DFT results

Crystal & Case & Theory & Remark & Result \\
\hline
ferroelectric orthorhombic hafnium(IV) oxide & Zr(Hf)–C(O) center, charge -1, spin 1/2, on the O site with 4 Hf at a mean 2.18 Å, about C1 symmetry, nucleus: Hf with 7 O at 2.04 to 2.25 Å, 4.22 Å from the atom with the most spin & DFT-HSE06 & this charge is never the stable one; the electron may be partly the host's own & local spin population from Voronoi analysis 0.004 electrons; Nd↑ − Nd↓ in the atom's PAW sphere 0.004 electrons \\
4H-carborundum & Ru(Si) center, 4H polytype, charge -1, spin 1/2, on the hexagonal site of Si, about Cs symmetry, nucleus: Ru with 4 C at 2.00 to 2.07 Å, part of the defect and with the most spin & PBEsol on HSE06 geometries & - & local spin population from Voronoi analysis 0.342 electrons \\